Formula & Space group & Method & Remark & Result & experimental value \\
\hline
AlSnSe3 & P-31m & HSE06+D3(BJ) & - & calculated lowest direct bandgap 1.629 eV & - \\
Nb₂BP & P6₃/mmc, no. 194 & PET-OMAD-S (machine-learned potential) & - & ΔHf -0.88 eV/atom & - \\
Ca₃Nb₂O₈ & C2/m, no. 12 & r²SCAN & - & mass per unit volume 3.804 g/cm^3; mean nearest-neighbour distance 1.944 Å; a 10.42 Å; b 5.917 Å; cell parameter along the c axis 6.682 Å; β (conventional cell) 113.1 ° & Ca3Nb2O8 (phase not stated): density 4.23 g/cm³ \\
MoNi & Pmma & DFT-LDA & doubtful & ⟨vF⟩ 3.348 10⁵ m/s & - \\